Calculated properties

PET-MAD-S 1.6 (machine-learned potential) predicts that ordered SnSe0.5Te0.5 [Pmc21] has an atomic volume of 31.1 Å3/atom.
PET-MAD-S 1.6 (machine-learned potential) predicts that ordered TiTa0.5Nb0.5Mo6 [I4/mmm] has a B_0 of 171 GPa.
WC predicts that the (110) surface of Ag4Al [I4/m] (9.0 Å film) (remark: doubtful) has a density of states N(E) averaged over approximately E_F ± 0.2 eV of 0.317 states/eV per atom.
HSE06 gives neutral interstitial S (S_i) in Rh3S8 (rhodium sulfide) [R-3] (supercell of 33 atoms) a density of states N(E) averaged over approximately E_F ± 0.4 eV of 0.263 states/eV per atom.
r²SCAN gives a (100)-oriented BaH2TeO2F4 surface [Pmn21] (12.3 Å slab) an ionization energy of 7.18 eV.
LDA predicts that Ni2Zr2Ge3 (nickel zirconium germanide) [Cmcm] has a density of states N(E) averaged over approximately E_F ± 0.4 eV of 0.495 states/eV per atom.
r2SCAN+D3(BJ) gives RuAgAuO5 (ruthenium silver gold oxide) [Imm2] a calculated density of 6.994 g/cm3, an average distance from each atom to its closest neighbor of 1.908 Å, an Ag–neighbour distance averaged over the 4 closest atoms of 2.354 Å and an Au–neighbour distance averaged over the 4 closest atoms of 2.027 Å.
r²SCAN gives Pb replacing As (PbAs) (4-fold site) in Ca2TiRh4As3 (calcium titanium rhodium arsenide) [P-4m2] (1 out of 9) a substitutional energy of 1.78 eV.